* wurtzite aluminum nitride (P6_3mc, No. 186), O_N-Sc_Al associate, charge 0, spin 1/2, about C1 symmetry, nucleus: N with 4 Al at 1.87 to 1.90 Å, 3.6 Å from the atom with the most spin: HSE PAW-sphere p spin population of the atom 0.020 electrons
* baddeleyite-type hafnium oxide, Ba_Hf-Nb_Hf associate, charge 0, spin 1/2, about C1 symmetry, nucleus: O with 1 O at 2.04 Å and 4 Hf at 2.13 to 2.77 Å, with the most spin: HSE (remark: this charge is never the stable one) PAW-sphere p spin population of the atom 0.460 electrons
* β-gallium oxide (C2/m, No. 12), Fe_Ga-S_O associate, charge +2, spin 5/2, on the O site with 3 Ga at a mean 1.91 Å and the Ga site with 6 O at a mean 2.00 Å, about C1 symmetry, nucleus: O with 2 Ga at 1.85 to 1.87 Å and 1 Fe at 1.94 Å, 1.94 Å from the atom with the most spin: HSE PAW-sphere p spin population of the atom 0.093 electrons
* α-gallium nitride, Al_Ga-Li_Ga associate, charge 0, spin 1, about C1 symmetry, nucleus: N with 3 Ga at 1.89 to 1.91 Å and 1 Li at 1.92 Å, 3.4 Å from the atom with the most spin: HSE PAW-sphere p spin population of the atom 0.046 electrons
* alpha-Al2O3 (R-3c), Zn on Al's site next to a vacancy of O, charge +2, spin 1/2, about C1 symmetry, nucleus: O with 4 Al at 1.86 to 1.98 Å, 2.69 Å from the atom with the most spin, mean of 2 alike: HSE PAW-sphere p spin population of the atom 0.021 electrons
* hafnon (hafnium silicate), B_Si-N_O associate, charge -1, spin 1/2, about Cs symmetry, nucleus: O with 1 B at 1.50 Å and 2 Hf at 2.10 to 2.18 Å, 2.56 Å from the atom with the most spin, mean of 2 alike: HSE PAW-sphere p spin population of the atom 0.016 electrons
* rutile GeO2 (P42/mnm), vacancy of O next to a vacancy of O, charge +1, spin 1/2, about C2h symmetry, nucleus: O with 3 Ge at 1.86 to 1.97 Å, 1.97 Å from the atom with the most spin, mean of 4 alike: HSE PAW-sphere p spin population of the atom 0.034 electrons
* m-zirconia, S_O, charge +3, spin 1/2, on the O site with 3 Zr at a mean 2.09 Å, about C1 symmetry, nucleus: O with 3 Zr at 2.11 to 2.27 Å and 1 S at 2.20 Å, 2.2 Å from the atom with the most spin: HSE (remark: this charge is never the stable one) PAW-sphere p spin population of the atom 0.106 electrons
* cubic yttrium oxide, Ti_Y, charge +2, spin 1/2, on the Y site with 6 O at a mean 2.28 Å, about C1 symmetry, nucleus: O with 1 Ti at 1.96 Å and 3 Y at 2.39 to 2.53 Å, 2.94 Å from the atom with the most spin: HSE PAW-sphere p spin population of the atom 0.034 electrons
* α-quartz silica, Tc_Si, charge -1, spin 2, about C2 symmetry, nucleus: O with 1 Si at 1.58 Å and 1 Tc at 1.96 Å, 1.96 Å from the atom with the most spin, mean of 2 alike: HSE PAW-sphere p spin population of the atom 0.078 electrons
* HZO (Pc, No. 7), Mg_Hf-W_Hf associate, polar orthorhombic phase, Hf and Zr in alternate (001) planes, charge -2, spin 1, about C1 symmetry, nucleus: O with 1 W at 2.06 Å, 1 Hf at 2.13 Å and 1 Zr at 2.14 Å, 2.06 Å from the atom with the most spin: HSE PAW-sphere p spin population of the atom 0.017 electrons
* zinc-blende boron nitride, Be_B-H_i associate, charge -1, spin 1/2, about C3v symmetry, nucleus: N with 4 B at 1.55 to 1.57 Å, 3.19 Å from the atom with the most spin, mean of 3 alike: HSE (remark: this charge is never the stable one) PAW-sphere p spin population of the atom 0.005 electrons